{"formula": "H/Ge(111) at a coverage of one H on every top-layer Ge atom", "case": "etch step (*Ge)2Ge(OH)2 + H2O(g) + H2O(g) → (*Ge)Ge(OH)3 + *GeH + H2O(g) (H2O breaking the Ge-Ge back bond, with a second H2O as the proton's relay; once the site has reacted with 1 H2O), lateral cell size: 1.25 nm²", "xc": "r2SCAN+rVV10", "remark": "its k-points omit Γ, so the gap may be too wide", "E_LUMO − E_vac of the slab (after the step, any gaseous product desorbed) [eV]": -3.30}
{"formula": "α-cristobalite SiO2(101) surface with 4.9 single silanol groups/nm²", "case": "reaction O-Ge(OEt)3* + Se(SiMe3)2 → O-Ge(OEt)2(Se(SiMe3))* + SiMe3(OEt) (ligand swap with a co-reactant; following O-H* + Ge(OEt)4 → O-Ge(OEt)3* + EtOH; the grafted Ge is bonded to one O of the surface), computational cell spanning 1.63 nm^2", "xc": "HSE06-D3(BJ)//r2SCAN+rVV10", "E_LUMO of the reacted slab vs. vacuum (any gas-phase product removed) [eV]": -0.96}
{"formula": "Si0.5Ge0.5(100)(2×1) with two H per dimer (one on each atom)", "case": "etch step (*Ge)2(*SiH)Ge• + SF6(g) → (*Ge)2(*SiH)GeF + SF5(g) (the dangling bond taking F from SF6), lateral cell size: 1.22 nm²", "xc": "HSE06-D3(BJ)//r2SCAN+rVV10", "remark": "its k-points omit Γ, so the gap may be too wide; one random arrangement of the alloy", "E_LUMO − E_vac of the slab (after the step, any gaseous product desorbed) [eV]": -3.56}
{"formula": "hydroxylated α-Al2O3(0001), with 15.3 bridging OH per nm²", "case": "reaction O-H* + Nb(OEt)5 → O-Nb(OEt)4* + EtOH (first ligand exchange), 1.37 nm² cell", "xc": "HSE06-D3(BJ)//r2SCAN+rVV10", "E_LUMO of the reacted slab vs. vacuum (any gas-phase product removed) [eV]": -1.10}